Simulation summary

Formula  Space group  System  Functional  Distance from the Li atom to its nearest neighbour, As (charge 0) [Å]  Displacement of the Li atom from the lattice site (charge 0) [Å]  Distance from the Li atom to its nearest neighbour, As (charge -1) [Å]  Displacement of the Li atom from the lattice site (charge -1) [Å]  Distance from the Li atom to its nearest neighbour, As (charge -2) [Å]  Displacement of the Li atom from the lattice site (charge -2) [Å]
CuAu-ordered GaAlAs2  P-4m2  Li on Ga's site, an ordered alloy  DD-RSH-CAM  2.40  0.02  2.42  0.02  2.43  0.03